Computed values

A surface Al atom (bonded to 2 F and O, and to C of the adsorbate; level with the adsorbate-free surface's top heavy atom) beside reacted InMe3 (split into C2H6In (on F) and CH3 (on Al)) on amorphous Al2O3 surface with F at an areal density of 7.2 atoms/nm² (adsorbed at a surface density of 0.90 × 10¹⁴ per cm²) was studied in r²SCAN on r²SCAN+rVV10 geometries (remark: one small patch, and a learned potential made the glass; the surface is metastable, as it has a lower form; other products may be lower), where its Bader charge of Al (ground state) equals 2.43 e and its Bader charge of Al (with the core hole, counting its charge) equals 2.78 e.